Simulation summary

When Ta₂InScO₈ (P2) is calculated with HSE06 hybrid DFT (remark: doubtful: it includes the strain energy of another functional's geometry), the excess enthalpy over a mechanical mixture of P2/c InTaO₄ and P2/c ScTaO₄ is 3.666 meV atom⁻¹.
We ran DFT-LDA on NbTa₂B₂ (P4/mbm) (remark: doubtful: it includes the strain energy of another functional's geometry) and found that its formation energy is -0.68 eV/atom.
When SnSiS₃ (R3c) is calculated with GGA-PBEsol, the density ρ is 3.117 g/cc, the average nearest-neighbor distance ⟨dNN⟩ is 2.206 angstrom, the a is 6.486 angstrom, the unit-cell edge length c is 21.32 angstrom and the average distance d_avg from Sn to the 6 nearest atoms is 2.844 angstrom.
We ran DFT-LDA on the Ni_Cu defect in θ-CuAl₂ (1 of 8 replaced) and found that its a is 5.935 angstrom, its unit-cell edge length c is 4.773 angstrom, its mean dopant-site bond length (CN = 10) is 2.467 angstrom and its change in cell volume per atom is -0.803 %.
We ran WC on the neutral V_O defect (site 1 of 4) in CaSrC₂O₆ (Pmc2₁) (calculated in a cell of 40 atoms) and found that its calculated maximum gap around the Fermi energy is 3.089 eV and its calculated E_LUMO − E_HOMO is 3.089 eV.
When the (001) surface of cubic RbBH4 (F-43m) (7.0 Å film) is calculated with GGA-PBE, the ionization energy is 6.57 eV.
We ran r2SCAN meta-GGA on the In_Zn defect in SnZnPd₄Li₂ (R3̄m) (1 of 4 replaced) and found that its substitutional energy is -0.25 eV.
When P substituting for N in TiTaCN (R3m) (14.3% P) is calculated with r2SCAN meta-GGA, the average DOS within approximately ±0.4 eV of the Fermi level is 0.330 states/eV per atom.